First-principles data

XeC2O4F2 (space group C2/m), pressurized to 1.5 GPa by r2SCAN+D3(BJ) (remark: doubtful) -> reciprocal of the direction-averaged inverse hole effective mass 3.873 m_e
AuAg2KS2 (space group C2/c) by DFT (r2SCAN) -> reciprocal of the direction-averaged inverse hole effective mass 0.536 m_e
Al2MgGeO6 (space group R3) by hybrid DFT (HSE06) (remark: doubtful) -> reciprocal of the direction-averaged inverse hole effective mass 2.025 m_e
Cd2CaCs2S4 (space group C2/m) by r2SCAN+SOC -> reciprocal of the direction-averaged inverse hole effective mass 0.917 m_e